DFT results

DFT (r2SCAN) gives a neutral Al monovacancy (V_{Al}) in Al2Ge2O7 (C2/c) (in the aluminum-rich limit) a formation energy E_f of 13.7 eV.
DFT (r2SCAN) gives a neutral Sc monovacancy (V_{Sc}) in CuScSi (P-62m) (in the scandium-rich limit) a formation energy E_f of 3.6 eV.
DFT (r2SCAN) predicts that a neutral Sn monovacancy (V_{Sn}) in SnCoMn2 (Imm2) (in the tin-rich limit) (remark: ends as Co on Sn's site beside a vacancy of Co) has a formation energy E_f of 1.1 eV.
r2SCAN+U gives a neutral Ca vacancy in Ca2MnGaO5 (Ima2) (Ca-rich) a formation energy E_f of 6.7 eV.
DFT (r2SCAN) predicts that a neutral O vacancy in Bi7Ta3O18 (P1) (site 1a at 0.74 0.53 0.06, O-rich) has a formation energy E_f of 3.1 eV.
DFT (r2SCAN) gives a neutral Hf monovacancy (V_{Hf}) in Al16Pd7Hf6 (Fm-3m) (in the hafnium-rich limit) a formation energy E_f of 3.3 eV.
DFT (r2SCAN) gives a neutral P vacancy in CuPS3 (P42/mnm) (P-rich) a formation energy E_f of 2.4 eV.
DFT (r2SCAN) predicts that a neutral P vacancy in BaZnP2O7 (P-1) (site 2i at 0.29 0.69 0.9, P-rich) has a formation energy E_f of 11.4 eV.